First-principles data

At the PBEsol+U level, the lithium ruthenium fluoride LiRuF6 [P312, trigonal] shows a largest spin moment on one atom of 1.964 μB.